- Bi2(AsO5)(OH) in Cm, No. 8: r2SCAN calculated least direct gap 3.29 eV, calculated band gap with spin-orbit coupling 2.40 eV
- K4NpO5 in P-1, No. 2: r²SCAN+U calculated least direct gap 2.70 eV, calculated band gap with spin-orbit coupling 2.38 eV